| formula | case | functional | remark | nuclear quadrupole coupling constant C$_{Q}$ of ⁴⁷Ti [MHz] | electric field gradient asymmetry parameter |
|---|---|---|---|---|---|
| rutile TiO$_{2}$ | $\mathrm{Ta_{Ti}}$, charge 0, spin 1/2, about C2v symmetry, nucleus: Ti with 6 O at 1.86 to 2.03 Å, 2.86 Å from the atom with the most spin, the lower in isotropic coupling's size of 2 such | DFT-HSE06 | not checked against measurements; the defect's images may have set the spin's place | 21.1 | 0.00 |